a bilayer of SnSSe (S-Sn-Se from the bottom) on GaSe in AbbA AbC stacking (stacking sequence read from the bottom up, capital letters denote anions, lattice-matched by strain) was studied in r²SCAN+rVV10 (remark: not checked against measurements), where its interlayer sliding energy relative to the AbbA BcA registry equals 75.97 meV per unit cell, its vdW gap d_vdW (atomic plane to atomic plane) equals 3.858 Å and its potential step ΔV (upper minus lower vacuum) equals 280.1 mV.